Calculated properties

r2SCAN with HSE06 band edges predicts that Y vacancy in Y2(CN2)3 (C2/m) (remark: further charges may be stable) has a (3−/2−) defect level above the top of the valence band of 1.84 eV and a (3−/2−) defect level below the bottom of the conduction band of 1.73 eV. DD-RSH-CAM gives Nb on Hf's site in Hf3ZrO8 (P1) (site 1a at 0 0.5 0.44) a (0/+) defect level above the top of the valence band of 4.06 eV, a (0/+) defect level below the bottom of the conduction band of 2.72 eV, a (−/0) defect level above the top of the valence band of 4.70 eV and a (−/0) defect level below the bottom of the conduction band of 2.08 eV. DD-RSH-CAM gives Pb substituting for In (Pb_In) in ZnInGaO₄ (R3m, rhombohedral) a (−/+) defect level above the top of the valence band of 3.76 eV and a (−/+) defect level below the bottom of the conduction band of 0.71 eV. HSE06 predicts that Al on Zn's site in CdZn4Se5 (R3m) (site 3a at 0 0 0.2) has a (0/+) defect level above the top of the valence band of 1.89 eV and a (0/+) defect level below the bottom of the conduction band of 0.02 eV. HSE06 predicts that Li on Hg's site in Hg2Ge2AsP3 (C2) has a (−/0) defect level above the top of the valence band of 0.00 eV and a (−/0) defect level below the bottom of the conduction band of 0.49 eV. HSE06 gives Sn on the La site (Sn_La) in La₃CuSnSe₇ (P6₃, hexagonal) (remark: further charges may be stable) a (−/+) defect level above the top of the valence band of 0.31 eV and a (−/+) defect level below the bottom of the conduction band of 1.87 eV. r2SCAN with HSE06 band edges predicts that Ce substituting for Ac (Ce_Ac) in AcSF (P4/nmm, tetragonal) has a (0/+) defect level above the top of the valence band of 0.91 eV and a (0/+) defect level below the bottom of the conduction band of 2.01 eV. HSE06 gives O substituting for F (O_F) in α-CaF₂ (remark: the host may rearrange around O_F(+2); the host may rearrange around O_F(+1)) a (+/2+) defect level above the top of the valence band of 0.86 eV and a (+/2+) defect level below the bottom of the conduction band of 8.59 eV.